Simulation summary

Sr-Ni-In compound Sr3NiIn3 (C2/m) by r²SCAN => shortest Ni–In distance 2.61 Å, nearest-neighbour In–In distance 3.10 Å, shortest Sr–Ni distance 3.32 Å, shortest Sr–In distance 3.37 Å
Ca-Ag-Zn compound Ca4AgZn3 (Pmm2) by r²SCAN => nearest-neighbour Zn–Zn distance 2.61 Å, shortest Ag–Zn distance 2.66 Å, shortest Ca–Zn distance 3.14 Å, shortest Ca–Ag distance 3.19 Å